Relaxed structures from a DFT study of the reaction BCl* → B* + Cl* (decomposition of an adsorbed fragment; the group's Cl moves to a surface Ge atom that is two bonds from its site) bridging the two atoms of one dimer (Ge and Ge) on otherwise clean Ge(001)-2×1

They can include metastable forms and reference structures, such as a clean host or a free molecule. Learned potentials proposed many of the starting structures, and made any amorphous part.

A slab (BClGe112H32), relaxed in r2SCAN+rVV10 with the first 64 atoms held:
146
Lattice="16.001 0 0 0 16.001 0 0 0 25" pbc="T T F"
H 2 0.829 6
H 6 0.829 6
H 10.001 0.829 6
H 14.001 0.829 6
H 2 3.171 6
H 6 3.171 6
H 10.001 3.171 6
H 14.001 3.171 6
H 2 4.829 6
H 6 4.829 6
H 10.001 4.829 6
H 14.001 4.829 6
H 2 7.171 6
H 6 7.171 6
H 10.001 7.171 6
H 14.001 7.171 6
H 2 8.83 6
H 6 8.83 6
H 10.001 8.83 6
H 14.001 8.83 6
H 2 11.172 6
H 6 11.172 6
H 10.001 11.172 6
H 14.001 11.172 6
H 2 12.83 6
H 6 12.83 6
H 10.001 12.83 6
H 14.001 12.83 6
H 2 15.172 6
H 6 15.172 6
H 10.001 15.172 6
H 14.001 15.172 6
Ge 2 2 7
Ge 6 2 7
Ge 10.001 2 7
Ge 14.001 2 7
Ge 2 6 7
Ge 6 6 7
Ge 10.001 6 7
Ge 14.001 6 7
Ge 2 10.001 7
Ge 6 10.001 7
Ge 10.001 10.001 7
Ge 14.001 10.001 7
Ge 2 14.001 7
Ge 6 14.001 7
Ge 10.001 14.001 7
Ge 14.001 14.001 7
Ge 0 2 8.414
Ge 4 2 8.414
Ge 8.001 2 8.414
Ge 12.001 2 8.414
Ge 0 6 8.414
Ge 4 6 8.414
Ge 8.001 6 8.414
Ge 12.001 6 8.414
Ge 0 10.001 8.414
Ge 4 10.001 8.414
Ge 8.001 10.001 8.414
Ge 12.001 10.001 8.414
Ge 0 14.001 8.414
Ge 4 14.001 8.414
Ge 8.001 14.001 8.414
Ge 12.001 14.001 8.414
Ge 4.016 0 9.827
Ge 7.939 0.001 9.824
Ge 12.012 0.001 9.825
Ge 15.939 0.001 9.822
Ge 4.062 4 9.823
Ge 7.984 3.996 9.814
Ge 12.064 3.997 9.818
Ge 15.986 4.001 9.826
Ge 4.014 8 9.827
Ge 7.95 8.001 9.826
Ge 12.019 8.002 9.825
Ge 15.934 8.001 9.828
Ge 4.057 12.003 9.819
Ge 7.99 12.001 9.823
Ge 12.053 11.999 9.828
Ge 15.986 12.001 9.824
Ge 1.969 0 11.143
Ge 2.032 4.001 11.145
Ge 10.026 4.001 11.123
Ge 1.967 7.999 11.146
Ge 2.03 12.002 11.145
Ge 9.967 15.999 11.149
Ge 9.981 8.009 11.154
Ge 10.023 11.98 11.162
Ge 5.975 0.003 11.334
Ge 13.973 0.004 11.325
Ge 6.033 3.999 11.323
Ge 14.027 4.003 11.331
Ge 5.98 8.002 11.325
Ge 13.969 8.003 11.343
Ge 6.028 12.015 11.315
Ge 14.026 12.004 11.326
Ge 2.003 2 12.532
Ge 10.011 2.009 12.526
Ge 2.001 5.999 12.538
Ge 10.044 5.994 12.5
Ge 1.996 10.001 12.533
Ge 2.002 14.002 12.535
Ge 10.001 13.996 12.532
Ge 10.025 9.982 12.572
Ge 6.007 2.006 12.795
Ge 14.004 2.001 12.789
Ge 6 6 12.783
Ge 13.986 5.994 12.801
Ge 5.978 10.016 12.766
Ge 13.995 10.015 12.799
Ge 6.007 14.003 12.794
Ge 14.007 14.006 12.781
Ge 0.091 1.872 14.126
Ge 8.101 1.867 14.127
Ge 3.917 2.133 14.128
Ge 11.92 2.128 14.13
Ge 3.918 5.872 14.133
Ge 11.873 5.87 14.119
Ge 8.13 6.032 14.066
Ge 0.081 6.129 14.129
Ge 0.084 9.874 14.128
Ge 8.064 9.971 14.102
Ge 3.908 10.138 14.127
Ge 11.905 10.106 14.146
Ge 3.917 13.875 14.127
Ge 11.923 13.875 14.112
Ge 0.088 14.132 14.127
Ge 8.095 14.143 14.138
Ge 3.017 0.003 14.913
Ge 0.987 4.003 14.915
Ge 3.017 8.004 14.913
Ge 0.986 12.003 14.915
Ge 11.018 15.999 14.907
Ge 9.052 3.955 14.951
Ge 9.041 12.048 14.953
Ge 11.58 7.968 15.344
Ge 8.457 7.989 15.498
Ge 0.626 0.001 15.741
Ge 8.63 0.007 15.745
Ge 3.379 4 15.745
Ge 0.622 8.001 15.741
Ge 3.378 12.007 15.744
Ge 11.429 12.014 15.737
Ge 11.436 4.003 15.759
B 10.107 8.416 16.599
Cl 10.081 9.565 17.903

A slab (BClGe112H32), relaxed in r2SCAN+rVV10 with the first 64 atoms held:
146
Lattice="16.001 0 0 0 16.001 0 0 0 25" pbc="T T F"
H 2 0.829 6
H 6 0.829 6
H 10.001 0.829 6
H 14.001 0.829 6
H 2 3.171 6
H 6 3.171 6
H 10.001 3.171 6
H 14.001 3.171 6
H 2 4.829 6
H 6 4.829 6
H 10.001 4.829 6
H 14.001 4.829 6
H 2 7.171 6
H 6 7.171 6
H 10.001 7.171 6
H 14.001 7.171 6
H 2 8.83 6
H 6 8.83 6
H 10.001 8.83 6
H 14.001 8.83 6
H 2 11.172 6
H 6 11.172 6
H 10.001 11.172 6
H 14.001 11.172 6
H 2 12.83 6
H 6 12.83 6
H 10.001 12.83 6
H 14.001 12.83 6
H 2 15.172 6
H 6 15.172 6
H 10.001 15.172 6
H 14.001 15.172 6
Ge 2 2 7
Ge 6 2 7
Ge 10.001 2 7
Ge 14.001 2 7
Ge 2 6 7
Ge 6 6 7
Ge 10.001 6 7
Ge 14.001 6 7
Ge 2 10.001 7
Ge 6 10.001 7
Ge 10.001 10.001 7
Ge 14.001 10.001 7
Ge 2 14.001 7
Ge 6 14.001 7
Ge 10.001 14.001 7
Ge 14.001 14.001 7
Ge 0 2 8.414
Ge 4 2 8.414
Ge 8.001 2 8.414
Ge 12.001 2 8.414
Ge 0 6 8.414
Ge 4 6 8.414
Ge 8.001 6 8.414
Ge 12.001 6 8.414
Ge 0 10.001 8.414
Ge 4 10.001 8.414
Ge 8.001 10.001 8.414
Ge 12.001 10.001 8.414
Ge 0 14.001 8.414
Ge 4 14.001 8.414
Ge 8.001 14.001 8.414
Ge 12.001 14.001 8.414
Ge 4.061 0.001 9.822
Ge 7.989 0.001 9.825
Ge 12.063 0.001 9.824
Ge 15.984 0.001 9.827
Ge 4.014 4 9.825
Ge 7.937 3.997 9.817
Ge 12.017 3.996 9.815
Ge 15.939 4.001 9.823
Ge 4.068 8 9.826
Ge 7.983 8.003 9.824
Ge 12.052 8.001 9.827
Ge 15.987 8 9.828
Ge 4.015 12.001 9.822
Ge 7.948 12 9.827
Ge 12.012 12.001 9.824
Ge 15.942 12.003 9.82
Ge 2.031 0.002 11.143
Ge 10.034 0.002 11.148
Ge 1.967 4 11.145
Ge 9.975 4.004 11.123
Ge 2.035 8.001 11.144
Ge 1.97 12.004 11.144
Ge 10.021 8.011 11.153
Ge 9.978 11.98 11.161
Ge 6.028 0.005 11.324
Ge 14.026 0.002 11.335
Ge 5.974 4.002 11.327
Ge 13.968 4 11.325
Ge 6.033 8.003 11.341
Ge 14.021 8.003 11.329
Ge 5.975 12.006 11.322
Ge 13.973 12.013 11.318
Ge 1.997 2 12.535
Ge 9.99 2.012 12.528
Ge 2.001 6 12.534
Ge 9.958 5.997 12.501
Ge 2.008 10.003 12.532
Ge 1.997 14.003 12.533
Ge 9.999 13.998 12.528
Ge 9.974 9.983 12.573
Ge 5.996 2.001 12.786
Ge 13.995 2.006 12.794
Ge 6.017 5.992 12.797
Ge 14.002 6.001 12.789
Ge 6.007 10.018 12.792
Ge 14.022 10.015 12.773
Ge 5.992 14.007 12.781
Ge 13.994 14.001 12.798
Ge 3.912 1.873 14.127
Ge 11.901 1.867 14.128
Ge 0.083 2.131 14.13
Ge 8.079 2.125 14.13
Ge 0.088 5.871 14.134
Ge 8.126 5.868 14.118
Ge 11.87 6.032 14.071
Ge 3.923 6.128 14.123
Ge 3.922 9.877 14.124
Ge 11.933 9.969 14.109
Ge 0.097 10.133 14.128
Ge 8.092 10.102 14.144
Ge 0.086 13.871 14.128
Ge 8.078 13.872 14.11
Ge 3.911 14.134 14.125
Ge 11.902 14.142 14.136
Ge 0.985 0.001 14.914
Ge 3.017 4.004 14.914
Ge 0.998 8.001 14.912
Ge 3.017 12.003 14.913
Ge 8.981 15.995 14.907
Ge 10.947 3.953 14.952
Ge 10.953 12.047 14.953
Ge 8.392 7.965 15.351
Ge 11.529 7.987 15.503
Ge 3.377 0.003 15.741
Ge 11.369 0.006 15.745
Ge 0.626 3.999 15.745
Ge 3.393 8.002 15.737
Ge 0.626 12.003 15.744
Ge 8.565 12.011 15.735
Ge 8.562 4.001 15.758
B 9.875 8.414 16.599
Cl 9.9 9.559 17.907

A slab (BClGe112H32), relaxed in r2SCAN+rVV10 with the first 64 atoms held:
146
Lattice="16.001 0 0 0 16.001 0 0 0 25" pbc="T T F"
H 2 0.829 6
H 6 0.829 6
H 10.001 0.829 6
H 14.001 0.829 6
H 2 3.171 6
H 6 3.171 6
H 10.001 3.171 6
H 14.001 3.171 6
H 2 4.829 6
H 6 4.829 6
H 10.001 4.829 6
H 14.001 4.829 6
H 2 7.171 6
H 6 7.171 6
H 10.001 7.171 6
H 14.001 7.171 6
H 2 8.83 6
H 6 8.83 6
H 10.001 8.83 6
H 14.001 8.83 6
H 2 11.172 6
H 6 11.172 6
H 10.001 11.172 6
H 14.001 11.172 6
H 2 12.83 6
H 6 12.83 6
H 10.001 12.83 6
H 14.001 12.83 6
H 2 15.172 6
H 6 15.172 6
H 10.001 15.172 6
H 14.001 15.172 6
Ge 2 2 7
Ge 6 2 7
Ge 10.001 2 7
Ge 14.001 2 7
Ge 2 6 7
Ge 6 6 7
Ge 10.001 6 7
Ge 14.001 6 7
Ge 2 10.001 7
Ge 6 10.001 7
Ge 10.001 10.001 7
Ge 14.001 10.001 7
Ge 2 14.001 7
Ge 6 14.001 7
Ge 10.001 14.001 7
Ge 14.001 14.001 7
Ge 0 2 8.414
Ge 4 2 8.414
Ge 8.001 2 8.414
Ge 12.001 2 8.414
Ge 0 6 8.414
Ge 4 6 8.414
Ge 8.001 6 8.414
Ge 12.001 6 8.414
Ge 0 10.001 8.414
Ge 4 10.001 8.414
Ge 8.001 10.001 8.414
Ge 12.001 10.001 8.414
Ge 0 14.001 8.414
Ge 4 14.001 8.414
Ge 8.001 14.001 8.414
Ge 12.001 14.001 8.414
Ge 4.066 0 9.827
Ge 7.993 -0.001 9.833
Ge 12.054 0 9.832
Ge 15.982 0.001 9.831
Ge 4.015 3.999 9.826
Ge 7.947 4.004 9.833
Ge 12.018 3.999 9.823
Ge 15.94 3.999 9.823
Ge 4.056 8 9.826
Ge 7.965 8.005 9.81
Ge 12.058 8 9.815
Ge 15.994 8.001 9.815
Ge 4.014 12.001 9.823
Ge 7.941 11.997 9.829
Ge 12.025 12.001 9.817
Ge 15.94 11.999 9.825
Ge 2.032 0.002 11.146
Ge 1.969 3.996 11.145
Ge 10.008 8.004 11.107
Ge 1.97 12 11.145
Ge 9.988 12.023 11.139
Ge 10.029 0.016 11.171
Ge 9.986 3.984 11.157
Ge 2.027 7.997 11.15
Ge 6.034 0.005 11.337
Ge 14.02 0.005 11.34
Ge 5.972 3.993 11.331
Ge 13.973 3.981 11.327
Ge 6.022 7.997 11.334
Ge 14.031 7.991 11.303
Ge 5.97 12.009 11.332
Ge 13.97 12.002 11.332
Ge 2.002 2 12.542
Ge 1.983 5.995 12.536
Ge 9.964 6.031 12.499
Ge 1.984 10.001 12.533
Ge 9.965 9.997 12.498
Ge 2.001 14 12.533
Ge 10 14 12.545
Ge 10.037 2.003 12.573
Ge 6.024 2.002 12.807
Ge 13.98 1.998 12.817
Ge 5.986 5.994 12.794
Ge 13.999 6.001 12.757
Ge 5.973 10.006 12.786
Ge 14.003 9.978 12.766
Ge 6.005 14.004 12.801
Ge 13.997 13.998 12.797
Ge 11.878 6.088 14.048
Ge 3.923 1.874 14.131
Ge 0.08 2.132 14.13
Ge 8.082 5.801 14.115
Ge 0.064 5.863 14.126
Ge 3.896 6.125 14.13
Ge 11.898 9.806 14.096
Ge 3.892 9.87 14.135
Ge 0.072 10.124 14.128
Ge 8.074 10.161 14.108
Ge 0.089 13.875 14.125
Ge 8.095 13.886 14.14
Ge 3.911 14.131 14.132
Ge 11.911 14.102 14.141
Ge 11.897 1.944 14.168
Ge 8.111 2.159 14.154
Ge 8.916 7.981 14.786
Ge 0.985 0.006 14.915
Ge 9.011 0.021 14.91
Ge 3 3.995 14.92
Ge 0.959 7.99 14.914
Ge 3 12.004 14.917
B 10.949 7.981 14.986
Ge 11.003 11.955 14.961
Ge 11.164 4.056 15.292
Ge 3.375 0.004 15.742
Ge 11.388 0.011 15.739
Ge 3.355 7.995 15.744
Ge 0.606 12.001 15.739
Ge 8.602 11.999 15.748
Ge 0.603 3.999 15.752
Ge 8.628 4.011 15.81
Ge 12.633 7.832 15.975
Cl 12.215 4.287 17.235

A slab (BClGe112H32), relaxed in r2SCAN+rVV10 with the first 64 atoms held:
146
Lattice="16.001 0 0 0 16.001 0 0 0 25" pbc="T T F"
H 2 0.829 6
H 6 0.829 6
H 10.001 0.829 6
H 14.001 0.829 6
H 2 3.171 6
H 6 3.171 6
H 10.001 3.171 6
H 14.001 3.171 6
H 2 4.829 6
H 6 4.829 6
H 10.001 4.829 6
H 14.001 4.829 6
H 2 7.171 6
H 6 7.171 6
H 10.001 7.171 6
H 14.001 7.171 6
H 2 8.83 6
H 6 8.83 6
H 10.001 8.83 6
H 14.001 8.83 6
H 2 11.172 6
H 6 11.172 6
H 10.001 11.172 6
H 14.001 11.172 6
H 2 12.83 6
H 6 12.83 6
H 10.001 12.83 6
H 14.001 12.83 6
H 2 15.172 6
H 6 15.172 6
H 10.001 15.172 6
H 14.001 15.172 6
Ge 2 2 7
Ge 6 2 7
Ge 10.001 2 7
Ge 14.001 2 7
Ge 2 6 7
Ge 6 6 7
Ge 10.001 6 7
Ge 14.001 6 7
Ge 2 10.001 7
Ge 6 10.001 7
Ge 10.001 10.001 7
Ge 14.001 10.001 7
Ge 2 14.001 7
Ge 6 14.001 7
Ge 10.001 14.001 7
Ge 14.001 14.001 7
Ge 0 2 8.414
Ge 4 2 8.414
Ge 8.001 2 8.414
Ge 12.001 2 8.414
Ge 0 6 8.414
Ge 4 6 8.414
Ge 8.001 6 8.414
Ge 12.001 6 8.414
Ge 0 10.001 8.414
Ge 4 10.001 8.414
Ge 8.001 10.001 8.414
Ge 12.001 10.001 8.414
Ge 0 14.001 8.414
Ge 4 14.001 8.414
Ge 8.001 14.001 8.414
Ge 12.001 14.001 8.414
Ge 4.06 -0.001 9.824
Ge 12.051 -0.001 9.838
Ge 15.974 0.002 9.834
Ge 4.015 4 9.83
Ge 7.951 4.004 9.825
Ge 12.021 4.003 9.831
Ge 15.942 3.999 9.822
Ge 4.05 8.001 9.811
Ge 7.97 8 9.809
Ge 12.063 8 9.811
Ge 15.988 7.999 9.827
Ge 4.025 11.998 9.83
Ge 7.936 12.002 9.82
Ge 12.017 12 9.823
Ge 15.951 12.003 9.817
Ge 7.991 15.998 9.83
Ge 2.027 0.004 11.143
Ge 2.032 7.999 11.149
Ge 10.021 7.996 11.103
Ge 1.977 12 11.146
Ge 9.967 12.018 11.141
Ge 10.022 0.014 11.177
Ge 1.969 3.999 11.15
Ge 9.978 3.981 11.16
Ge 5.984 3.995 11.327
Ge 13.983 3.978 11.333
Ge 6.011 8.005 11.307
Ge 14.021 7.984 11.326
Ge 5.984 11.994 11.343
Ge 13.984 12.019 11.313
Ge 6.031 15.993 11.327
Ge 14.014 0.019 11.353
Ge 1.996 1.997 12.543
Ge 2.013 6.001 12.542
Ge 10.023 6.028 12.508
Ge 2.017 10 12.538
Ge 9.978 9.986 12.478
Ge 2 14.003 12.529
Ge 10.034 2.006 12.571
Ge 9.987 13.997 12.56
Ge 14.059 10.008 12.743
Ge 5.994 1.994 12.782
Ge 13.946 2.004 12.844
Ge 5.998 6.011 12.764
Ge 14.014 5.985 12.787
Ge 6.029 9.98 12.793
Ge 6 13.998 12.8
Ge 14.005 14.003 12.799
Ge 11.953 10.047 14.034
Ge 3.915 1.867 14.131
Ge 0.071 2.135 14.128
Ge 8.079 2.064 14.12
Ge 11.927 5.759 14.114
Ge 0.095 5.862 14.134
Ge 3.933 6.128 14.135
Ge 8.112 6.113 14.067
Ge 3.938 9.861 14.129
Ge 8.141 9.935 14.126
Ge 0.107 10.125 14.135
Ge 0.095 13.875 14.13
Ge 3.909 14.131 14.127
Ge 11.852 2.047 14.201
Ge 8.076 13.829 14.162
Ge 11.919 14.165 14.152
Ge 11.028 7.926 14.77
Ge 0.985 0.011 14.915
Ge 3.027 3.998 14.92
Ge 0.999 7.989 14.915
B 9.008 8.013 14.949
Ge 3.026 11.993 14.908
Ge 10.922 12.073 14.933
Ge 9.034 15.961 14.95
Ge 8.895 4.097 15.326
Ge 11.407 0.061 15.712
Ge 0.633 3.994 15.749
Ge 8.556 11.877 15.729
Ge 0.635 12.002 15.744
Ge 3.377 15.999 15.747
Ge 11.427 3.968 15.797
Ge 3.402 7.997 15.752
Ge 7.332 7.925 15.946
Cl 7.8 4.208 17.248

A slab (BClGe112H32), relaxed in r2SCAN+rVV10 with the first 64 atoms held:
146
Lattice="16.001 0 0 0 16.001 0 0 0 25" pbc="T T F"
H 2 0.829 6
H 6 0.829 6
H 10.001 0.829 6
H 14.001 0.829 6
H 2 3.171 6
H 6 3.171 6
H 10.001 3.171 6
H 14.001 3.171 6
H 2 4.829 6
H 6 4.829 6
H 10.001 4.829 6
H 14.001 4.829 6
H 2 7.171 6
H 6 7.171 6
H 10.001 7.171 6
H 14.001 7.171 6
H 2 8.83 6
H 6 8.83 6
H 10.001 8.83 6
H 14.001 8.83 6
H 2 11.172 6
H 6 11.172 6
H 10.001 11.172 6
H 14.001 11.172 6
H 2 12.83 6
H 6 12.83 6
H 10.001 12.83 6
H 14.001 12.83 6
H 2 15.172 6
H 6 15.172 6
H 10.001 15.172 6
H 14.001 15.172 6
Ge 2 2 7
Ge 6 2 7
Ge 10.001 2 7
Ge 14.001 2 7
Ge 2 6 7
Ge 6 6 7
Ge 10.001 6 7
Ge 14.001 6 7
Ge 2 10.001 7
Ge 6 10.001 7
Ge 10.001 10.001 7
Ge 14.001 10.001 7
Ge 2 14.001 7
Ge 6 14.001 7
Ge 10.001 14.001 7
Ge 14.001 14.001 7
Ge 0 2 8.414
Ge 4 2 8.414
Ge 8.001 2 8.414
Ge 12.001 2 8.414
Ge 0 6 8.414
Ge 4 6 8.414
Ge 8.001 6 8.414
Ge 12.001 6 8.414
Ge 0 10.001 8.414
Ge 4 10.001 8.414
Ge 8.001 10.001 8.414
Ge 12.001 10.001 8.414
Ge 0 14.001 8.414
Ge 4 14.001 8.414
Ge 8.001 14.001 8.414
Ge 12.001 14.001 8.414
Ge 8.003 0.005 9.841
Ge 12.054 0.001 9.836
Ge 15.972 0.004 9.838
Ge 4.012 3.999 9.825
Ge 7.937 3.994 9.813
Ge 12.033 3.995 9.809
Ge 15.949 3.994 9.815
Ge 0.002 8.009 9.807
Ge 4.053 8.006 9.818
Ge 7.973 8.013 9.812
Ge 12.058 8.003 9.816
Ge 4.021 11.997 9.835
Ge 7.944 11.995 9.835
Ge 12.017 11.999 9.829
Ge 15.927 11.994 9.835
Ge 4.059 15.999 9.821
Ge 2.028 -0.001 11.144
Ge 9.984 3.944 11.102
Ge 1.969 4 11.148
Ge 2.03 8.001 11.149
Ge 10.016 8.037 11.12
Ge 1.967 11.999 11.146
Ge 10.043 0.022 11.197
Ge 9.979 12.011 11.16
Ge 5.974 3.996 11.323
Ge 13.99 3.98 11.311
Ge 6.016 8.021 11.316
Ge 14.048 8.021 11.285
Ge 6.028 15.989 11.323
Ge 14.009 0.012 11.361
Ge 5.983 11.989 11.353
Ge 13.956 11.983 11.359
Ge 9.883 5.978 12.38
Ge 2.004 1.998 12.536
Ge 1.971 6.001 12.537
Ge 2 10.001 12.539
Ge 2.001 14.001 12.534
Ge 10.061 2.032 12.592
Ge 10.031 10.01 12.567
Ge 10.012 14.002 12.557
Ge 14.026 6.019 12.693
Ge 5.981 1.99 12.776
Ge 13.976 2.02 12.838
Ge 5.932 6.019 12.752
Ge 6.018 9.986 12.832
Ge 13.979 9.961 12.822
Ge 6.008 13.998 12.806
Ge 13.993 13.994 12.807
Ge 11.846 6.069 13.805
Ge 8.047 5.99 14.012
Ge 3.91 1.868 14.138
Ge 8.078 2 14.094
Ge 0.089 2.133 14.126
Ge 0.048 5.872 14.13
Ge 3.879 6.131 14.133
Ge 3.909 9.861 14.144
Ge 0.082 10.122 14.127
Ge 8.098 13.843 14.148
Ge 0.088 13.87 14.13
Ge 3.912 14.127 14.132
Ge 11.906 2.036 14.247
Ge 11.921 9.678 14.23
Ge 8.13 10.125 14.183
Ge 11.909 14.067 14.158
Ge 9.158 7.992 14.823
Ge 0.986 0.001 14.916
Ge 3.001 3.996 14.923
Ge 0.965 7.992 14.921
Ge 3.011 11.996 14.917
Ge 9.053 15.941 14.936
B 11.19 7.815 14.961
Ge 11.032 11.879 14.973
Ge 8.84 4.041 15.259
Ge 11.339 4.223 15.489
Ge 0.603 4.001 15.745
Ge 0.62 11.995 15.74
Ge 3.376 15.996 15.75
Ge 11.414 0.011 15.76
Ge 3.357 7.992 15.759
Ge 8.638 11.991 15.772
Ge 12.256 6.515 16.3
Cl 7.893 4.1 17.242
